{"formula": "KLi3TiO4", "sg": "P-1", "xc": "r2SCAN+SOC", "valence-band spin splitting [meV]": 0.00, "k-linear spin-splitting coefficient of the valence band [eV Å]": 0.00, "conduction band spin-splitting energy [meV]": 0.00, "conduction-band spin-splitting coefficient α [eV Å]": 0.00}
{"formula": "Ca3GaN3", "sg": "Cmce", "xc": "r2SCAN+SOC", "valence-band spin splitting [meV]": 0.00, "k-linear spin-splitting coefficient of the valence band [eV Å]": 0.00, "conduction band spin-splitting energy [meV]": 0.00, "conduction-band spin-splitting coefficient α [eV Å]": 0.00}
{"formula": "C4H10Hg2O6P2", "sg": "P2_1/c", "xc": "r2SCAN+SOC", "valence-band spin splitting [meV]": 0.00, "k-linear spin-splitting coefficient of the valence band [eV Å]": 0.00, "conduction band spin-splitting energy [meV]": 0.00, "conduction-band spin-splitting coefficient α [eV Å]": 0.00}
{"formula": "RbNa2BiF6", "sg": "R3", "xc": "r2SCAN+SOC", "valence-band spin splitting [meV]": 2, "conduction band spin-splitting energy [meV]": 29, "conduction-band spin-splitting coefficient α [eV Å]": 0.17}
{"formula": "SrAl2SiO3N2", "sg": "P212121", "xc": "r2SCAN+SOC", "valence-band spin splitting [meV]": 0.00, "conduction band spin-splitting energy [meV]": 0.00}
{"formula": "LiHf(CO3)(PO4)", "sg": "Pmn21", "xc": "r2SCAN+SOC", "valence-band spin splitting [meV]": 0.00, "conduction band spin-splitting energy [meV]": 31, "conduction-band spin-splitting coefficient α [eV Å]": 0.17}
{"formula": "W2O3(PO4)2", "sg": "Pnma", "xc": "r2SCAN+SOC", "valence-band spin splitting [meV]": 0.00, "k-linear spin-splitting coefficient of the valence band [eV Å]": 0.00, "conduction band spin-splitting energy [meV]": 0.00, "conduction-band spin-splitting coefficient α [eV Å]": 0.00}
{"formula": "GeOCl2", "sg": "Pnna", "xc": "r2SCAN+SOC", "valence-band spin splitting [meV]": 0.00, "k-linear spin-splitting coefficient of the valence band [eV Å]": 0.00, "conduction band spin-splitting energy [meV]": 0.00, "conduction-band spin-splitting coefficient α [eV Å]": 0.00}